{"compound": "amorphous In-Ga-Zn-O (In:Ga:Zn = 1:2:1)", "system": "nearest metal to an H on metal at an O vacancy holding one H (charge +1)", "method": "LAK ΔSCF on r²SCAN geometries", "remark": "not checked against measurements; a learned potential made the glass; without the cell's charged background, about 0.2 eV higher per unit of positive charge; some sites include a lasting rearrangement of the glass", "site-averaged Ga 2p CLS (18 Ga sites, site BE minus mean Ga BE in the defect-free film) [eV]": 0.07, "min. ΔBE(Ga 2p) (18 Ga sites, vs. mean Ga BE of the defect-free film) [eV]": -0.30, "shift in Ga 2p core-electron binding energy (ΔCEBE) from the Ga average of the film without defects, maximum of 18 gallium sites [eV]": 0.43, "average Ga 2p binding energy of the 15 sites bonded to 3 O and 1 H minus the average for Ga in the defect-free film [eV]": 0.07, "average Ga 2p binding energy of the 3 sites bonded to 4 O and 1 H minus the average for Ga in the defect-free film [eV]": 0.04, "site-averaged Zn 2p CLS (4 Zn sites, site BE minus mean Zn BE in the defect-free film) [eV]": 0.15}
{"compound": "freestanding HfO2 membrane with (101) faces and 8 cation layers, derived from the polar oIII polymorph (Pca2_1)", "system": "bulk P along [001], H2O surface density of 4 per 36 Å² on each of the two faces", "method": "r²SCAN+rVV10", "remark": "not checked against measurements; includes the effect of the field from its faces' net charge; it may have no barrier to the lower form; only metastable", "ΔE above the lowest-energy configuration found for the same film [meV per cation]": 98}